First-principles data

H_O in an amorphous-Al2O3 stack between Mo(110) electrodes carrying 6.2×10¹⁴ additional O per cm², site coordinated to 1 Al and 3 Mo, 1.0 Å from the electrode's surface plane at interface 1, 8.9×10¹³ cm⁻² by DFT-PBEsol (remark: one site in one model; only its sign was checked against measurements) -> electron injection barrier shift (positive = EWF increase) -0.02 eV
interstitial F in the stack Mo(110)/amorphous SiO2/Mo(110), with 1.8 additional O/nm², 2.8 angstrom beneath interface no. 1 within the electrode, 8.9×10¹³ per square centimetre by DFT (r2SCAN) (remark: one site in one model; includes a wider rearrangement of the stack; only its sign was checked against measurements) -> electron injection barrier shift (positive = EWF increase) -0.07 eV
interstitial O in a stack of a-SiO2 between Ru(0001) electrodes, O-enriched by 1.1 per nm², 1.2 Å from the terminating plane of the electrode at interface 1, density per area 10.5×10¹³ cm⁻² by LAK (remark: one site in one model; only metastable here; only its sign was checked against measurements) -> electron injection barrier shift (positive = EWF increase) 0.04 eV
Ti_Hf in a stack of (010)-oriented m-HfO2 between (001)-oriented TiN electrodes with an O excess of 7.5 nm⁻², 2.9 Å from the outer electrode plane, interface 1, nearest neighbours 7 O, 9.4×10¹³ per cm² by DFT (r2SCAN) (remark: one site in one model; only its sign was checked against measurements) -> electron injection barrier shift (positive = EWF increase) 0.09 eV
O at C's lattice site in an m-HfO2(001) stack between TaC(001) electrodes, depth in electrode 4.4 Å (from interface 1), coordination 6 Ta, sheet density 7.5×10¹³ cm⁻² by DFT-PBEsol (remark: one site in one model; only its sign was checked against measurements) -> electron injection barrier shift (positive = EWF increase) 0.00 eV
Al on Ti's site in a stack of monoclinic HfO2(001) between Ti3AlC(001) electrodes, in the electrode's outer plane at interface 1, at a site bonded to 4 Al + 1 C + 1 O, 7.5×10¹³ per cm² by hybrid DFT (HSE06) (remark: one site in one model; run without spin; only its sign was checked against measurements) -> electron injection barrier shift (positive = EWF increase) 0.13 eV
O on N's site in a stack of orthorhombic Hf0.5Zr0.5O2 between TiN(111) electrodes with 5.6 more O per nm², depth in electrode 3.5 Å (from interface 1), coordination 6 Ti, sheet density 6.3×10¹³ cm⁻² by hybrid DFT (HSE06) (remark: one site in one model; run without spin; only its sign was checked against measurements) -> electron injection barrier shift (positive = EWF increase) -0.02 eV
O vacancy in TiN(001)/m-ZrO2(010)/TiN(001), distance to the outermost electrode plane 4.3 Å, interface 2, in ZrO2 (monoclinic), coordination 3 Zr, sheet density 9.2×10¹³ cm⁻² by hybrid DFT (HSE06) (remark: one site in one model; includes a wider rearrangement of the stack; only its sign was checked against measurements) -> electron injection barrier shift (positive = EWF increase) 0.00 eV
Si at the position of one Al atom in amorphous Al2O3 between Ru(0001) electrodes, site coordinated to 3 O and 2 Ru, 2.4 Å from the electrode's surface plane at interface 1, 10.5×10¹³ cm⁻² by LAK (remark: one site in one model; only its sign was checked against measurements) -> electron injection barrier shift (positive = EWF increase) -0.27 eV
single missing O atom in a stack of amorphous HfO2 between two W(110) electrodes, site coordinated to 1 Hf and 3 W, 1.2 Å from the electrode's surface plane at interface 1, 8.8×10¹³ cm⁻² by LAK (remark: one site in one model; only its sign was checked against measurements) -> electron injection barrier shift (positive = EWF increase) 0.09 eV
N on O's site in a stack of orthorhombic Hf0.5Zr0.5O2 between W(001) electrodes, 1.8 Å from the electrode's outer plane at interface 2, at a site bonded to 1 W + 2 Zr, 7.5×10¹³ per cm² by DFT-PBEsol (remark: one site in one model; the oxide holds a little charge at the Fermi level; only its sign was checked against measurements) -> electron injection barrier shift (positive = EWF increase) -0.04 eV
H-substituted O site in an a-HfO2 layer stack contacted by TaN(001) electrodes, site coordinated to 3 Hf and 1 Ta, 1.7 Å from the electrode's surface plane at interface 1, 8.0×10¹³ cm⁻² by DFT-PBEsol (remark: one site in one model; only its sign was checked against measurements) -> electron injection barrier shift (positive = EWF increase) -0.15 eV
Ti on Si's site in a stack of amorphous SiO2 between TiN(001) electrodes with 1.7 more O per nm², 2.1 Å from the electrode's outer plane at interface 1, at a site bonded to 1 N + 3 O, 8.6×10¹³ per cm² by hybrid DFT (HSE06) (remark: one site in one model; only its sign was checked against measurements) -> electron injection barrier shift (positive = EWF increase) 0.24 eV
oxygen vacancy in TiN(001)/amorphous Al2O3/TiN(001) capacitor stack with 5.2 nm⁻² of additional oxygen, site coordinated to 2 Al and 1 Ti, 1.9 Å from the electrode's surface plane at interface 1, 8.6×10¹³ cm⁻² by hybrid DFT (HSE06) (remark: one site in one model; includes a wider rearrangement of the stack; only its sign was checked against measurements) -> electron injection barrier shift (positive = EWF increase) -0.69 eV
V_O in the a-Al2O3/W(110) stack (two W(110) electrodes, O excess of 6.2 nm⁻²), 3-fold Al-coordinated site in a-Al2O3, 3.6 Å from the electrode's outermost plane at interface 2, 8.8×10¹³ cm⁻² by LAK (remark: one site in one model; only metastable here; only its sign was checked against measurements) -> electron injection barrier shift (positive = EWF increase) -0.10 eV
O vacancy in an a-Al2O3 stack contacted on both sides by TaN(001) electrodes, site coordinated to 2 Al and 1 Ta, 1.9 Å from the electrode's surface plane at interface 1, 8.0×10¹³ cm⁻² by hybrid DFT (HSE06) (remark: one site in one model; includes a wider rearrangement of the stack; another form of the defect shifts it differently; only its sign was checked against measurements) -> electron injection barrier shift (positive = EWF increase) 0.36 eV
single missing O atom in a stack of amorphous HfO2 between two Ru(0001) electrodes, site coordinated to 3 Hf and 1 Ru, 2.2 Å from the electrode's surface plane at interface 1, 10.5×10¹³ cm⁻² by LAK (remark: one site in one model; includes a wider rearrangement of the stack; only its sign was checked against measurements) -> electron injection barrier shift (positive = EWF increase) -0.22 eV